Computed values

formula; symmetry; system; functional; remark; CBM effective mass [m0]
C₂CuN₃; Pnma, orthorhombic; (001) biaxial strain, ε = -1%; GGA-PBEsol; doubtful; 0.70
Hg₂Mg₃SeTe₄; R3m, rhombohedral; -; r²SCAN; -; 0.09